Computed values

Calculations on AlInB2N4 [I-42m] with PET-OMAD-S (machine-learned potential) yield a ΔH_f of -0.56 eV/atom.